According to PBEsol on rescaled r2SCAN geometries (VASP), Se on As's site at the intrinsic stacking fault on (111) in GaAs [F-43m] (charge +1, relative to its site in the bulk on the polar fault's lower-energy side) (remark: not checked against measurements; uncertain by about 0.005 eV from the potential step across the fault) has a site energy E_site in hexagonal (ABA) stacking at a distance of 0.4 Å from the central plane of the fault in the anion-face direction of -0.025 eV and a segregation energy in a hexagonally stacked layer 2.9 Å from the fault centre towards the cation face of -0.017 eV. At the HSE06 on r2SCAN geometries (VASP) level, B_Si at a single Shockley stacking fault (1SSF) of type (3,1) on (0001) in hexagonal silicon carbide [No. 186] (4H polytype, Zhdanov notation read toward the Si face, charge state -1, relative to its bulk h site on the lower-energy side of the polar fault) (remark: not checked against measurements; uncertain by about 0.005 eV from the potential step across the fault) shows a relative energy of the site in a cubic-stacked layer 0.9 Å from the fault centre towards the anion-terminated face of -0.012 eV and a segregation energy in a hexagonally stacked layer 1.6 Å from the fault centre towards the cation face of -0.056 eV. At the r2SCAN (VASP) level, interstitial Cu atom at an intrinsic stacking fault (ISF) on (111) in cubic indium phosphide [No. 216] (charge state +1, relative to its most stable bulk site on the lower-energy side of the polar fault) (remark: not checked against measurements; uncertain by about 0.005 eV from the potential step across the fault) shows an E_site (5.0 Å from the fault midplane toward the anion face, neighbors: 3 P) of 0.020 eV, a relative defect energy ΔE at a site neighbouring 3 P, 5.3 Å from the fault mid-plane on the cation-face side of -0.003 eV and a relative defect energy ΔE at a site neighbouring 4 P, 12.4 Å from the fault mid-plane on the cation-face side of 0.016 eV. At the r2SCAN (VASP) level, Sb substituting for Ge at the (111) coherent twin boundary in cubic germanium [No. 227] (net charge +1, measured from its energy on the bulk site) (remark: not checked against measurements) shows a site energy ΔE in a hexagonal (ABA) stacking environment, 1.2 Å from the central plane of the planar defect of -0.054 eV, a relative energy of the site with local cubic stacking at a distance of 2.1 Å from the middle of the fault of -0.026 eV, a relative energy of the site with local cubic stacking at a distance of 4.5 Å from the middle of the fault of -0.001 eV and a relative energy of the site with local cubic stacking at a distance of 5.3 Å from the middle of the fault of -0.003 eV. At the PBEsol on rescaled r2SCAN geometries (VASP) level, Mn on Ga's site at the intrinsic stacking fault on (111) in GaP [F-43m] (charge -1, relative to its site in the bulk on the polar fault's lower-energy side) (remark: not checked against measurements; uncertain by about 0.005 eV from the potential step across the fault) shows a segregation energy in a hexagonally stacked layer 0.4 Å from the fault centre towards the cation face of -0.012 eV and a site energy E_site in hexagonal (ABA) stacking at a distance of 2.8 Å from the central plane of the fault in the anion-face direction of -0.016 eV. According to PBEsol on rescaled r2SCAN geometries (VASP), Ca on Ag's site at the intrinsic stacking fault on (111) in Ag [Fm-3m] (relative to its site in the bulk) (remark: not checked against measurements) has a site energy ΔE in a hexagonal (ABA) stacking environment, 1.2 Å from the central plane of the planar defect of -0.032 eV and a relative energy of the site with local cubic stacking at a distance of 3.6 Å from the middle of the fault of -0.011 eV. At the r2SCAN (VASP) level, substitutional Zn on the Ga sublattice at an anti-phase boundary on (110) in cubic gallium antimonide [No. 216] (net charge -1, measured from its energy on the bulk site) (remark: not checked against measurements) shows an E_seg (1.0 Å from the fault midplane, coordinated by 1 Ga + 3 Sb) of 0.202 eV, a segregation energy at a site with 4 antimony neighbours, 3.3 Å from the fault centre of -0.021 eV and a segregation energy at a site with 4 antimony neighbours, 5.4 Å from the fault centre of 0.006 eV. According to r2SCAN (VASP), Ca_In at the (111) intrinsic stacking fault in cubic indium arsenide [No. 216] (-1 charge state, referenced to the corresponding bulk site on the energetically favored side of the polar fault) (remark: not checked against measurements; uncertain by about 0.005 eV from the potential step across the fault) has a segregation energy in a hexagonally stacked layer 0.4 Å from the fault centre towards the cation face of -0.072 eV, a site energy E_site in hexagonal (ABA) stacking at a distance of 3.1 Å from the central plane of the fault in the anion-face direction of -0.045 eV, a site energy ΔE in a cubic stacking environment, 4.0 Å from the centre of the planar defect towards the cation-terminated face of -0.016 eV and a site energy ΔE in a cubic stacking environment, 11.1 Å from the centre of the planar defect towards the cation-terminated face of 0.028 eV. According to HSE06 on r2SCAN geometries (VASP), As on Al's site at the intrinsic stacking fault on (111) in AlP [F-43m] (charge 0, relative to its site in the bulk) (remark: not checked against measurements) has a segregation energy in a hexagonally stacked layer 0.4 Å from the fault centre towards the cation face of -0.139 eV and a site energy E_site in hexagonal (ABA) stacking at a distance of 2.8 Å from the central plane of the fault in the anion-face direction of -0.036 eV. At the HSE06 on r2SCAN geometries (VASP) level, Sn_C at the (111) intrinsic stacking fault in cubic carbon [No. 227] (net charge 0, measured from its energy on the bulk site) (remark: not checked against measurements) shows a site energy ΔE in a hexagonal (ABA) stacking environment, 0.3 Å from the central plane of the planar defect of -0.833 eV and a site energy ΔE in a hexagonal (ABA) stacking environment, 1.8 Å from the central plane of the planar defect of -0.359 eV. At the r2SCAN (VASP) level, substitutional Te on the Si site at the I3 (T2) (0001) stacking fault in hexagonal silicon [No. 194] (net charge 0, measured from its energy on the bulk site) (remark: not checked against measurements) shows a site energy ΔE in a hexagonal (ABA) stacking environment, 1.2 Å from the central plane of the planar defect of 0.062 eV, a relative energy of the site with local cubic stacking at a distance of 2.0 Å from the middle of the fault of -0.031 eV, a relative energy of the site with local cubic stacking at a distance of 4.3 Å from the middle of the fault of -0.002 eV, a site energy ΔE in a hexagonal (ABA) stacking environment, 5.1 Å from the central plane of the planar defect of 0.135 eV and a site energy ΔE in a hexagonal (ABA) stacking environment, 13.8 Å from the central plane of the planar defect of 0.004 eV. According to r2SCAN+rVV10 on rescaled PBEsol geometries, silicon as a solute on the (100) face of cubic copper [No. 225] (referenced to substitutional Si on a mid-terrace Cu site in the topmost layer, unreconstructed stepped (9 -1 1) with 11.4 Å terraces and step edges parallel to [011], one Si every 7.6 Å along the step direction) (remark: not checked against measurements) has a site energy for substitution of a step-edge Cu atom of -0.15 eV, a site energy for substitution of a top-layer Cu atom at the foot of the step of 0.05 eV, a relative energy of the step-bound adatom configuration (additional Cu atom taken at the bulk energy per atom) of 0.23 eV and a site energy as a terrace adatom (extra Cu atom referenced to the bulk) of 0.59 eV.